Calculated properties

At the DFT-PBEsol level, Fe2NbTi3 [P4/mmm] shows a volume of 13.9 Å^3/atom.
At the r2SCAN+SOC level, a neutral missing nitrogen atom (site 4 of 4) in Zr8CN7 [P4/mmm] (32 atoms per supercell, pure elements as reference) (remark: doubtful: it includes the strain energy of another functional's geometry) shows an E_f of 3.49 eV.
According to DFT-HSE06, a (010)-oriented surface of HgCdS2 [Pmc2_1] (14.3 Å slab) has a surface energy σ of 0.20 J m⁻².
According to DFT-HSE06, a substitutional sulfur impurity at the selenium site in Sr3SeTe2 [C2/m] (1 out of 5) (remark: doubtful: it includes the strain energy of another functional's geometry) has an energy of substitution of 0.10 eV.
According to PBEsol+DMFT, CoTa2Si2 [Immm] has a largest long-lived d-shell local moment in the paramagnetic state of 0.150 μ_B, a largest instantaneous d-electron local moment of 1.353 μ_B and a quasiparticle mass enhancement factor m*/mb of 1.174.
According to DFT (LDA), a neutral silicon-on-gallium antisite defect in Ga2Si2O7 [C2/m] (33 atoms per supercell, pure elements as reference) (remark: doubtful: it includes the strain energy of another functional's geometry) has an E_f of -0.18 eV.
According to DFT-r2SCAN, a neutral indium-on-gold antisite defect (site 2 of 3) in InAu5 [P2/m] (simulation box of 36 atoms) has a mean outward NN displacement Δr around the defect of 0.015 Å and a maximum host-atom displacement of 0.138 Å.
According to rMS-RPBEl, Pt substituting for Cu (site 4 of 4) in Ag3Cu2 [P4mm] (1 in 16) (remark: doubtful: it includes the strain energy of another functional's geometry) has an energy of substitution of -0.62 eV.
At the DFT-PBEsol level, a substitutional hafnium impurity at the tantalum site in Pt2MnTa [P4/mmm] (1 out of 8) (remark: doubtful: the average over energy may be far from the value at the Fermi level itself, and can even change the other way) shows an electronic DOS in a window of about ±0.4 eV centered on the Fermi energy of 0.476 states/eV per atom and a spin polarization near the Fermi level of -42.68 %.
According to DFT-HSE06, a substitutional selenium impurity at the bromine site (23-fold site) in Sr7H12Br2 [P-6] (1 out of 4) has a calculated E_LUMO − E_HOMO of 0.000 eV.
At the DFT-HSE06 level, the (100) surface of Cu2NiO3 [Pmmn] (5.9 Å film) (remark: not the ground state) shows a maximum site-projected spin moment of 1.727 μ_B.
At the MACE-MPA-0 (machine-learned potential) level, a neutral Ti vacancy (6-fold site) in Ti5Ga3 [C2/c] (32-atom cell, Ga-rich) shows an E_f of 1.29 eV.
According to MACE-MPA-0 (machine-learned potential), La2Ni4AuSb3 [P-4m2] has a volume of 20.1 Å^3/atom.
According to DFT-r2SCAN, Fe2Sr2CaBa3O12 [P-4] (remark: doubtful) has a total magnetic moment per atom of 0.40 μB per atom.
At the BEEF-vdW level, In3Pd2 [P-3m1] shows an electronic DOS in a window of about ±0.4 eV centered on the Fermi energy of 0.283 states/eV per atom.
According to MACE-MPA-0 (machine-learned potential), Cu2PtCo [I-4m2] has a formation energy from the elements of -0.01 eV/atom.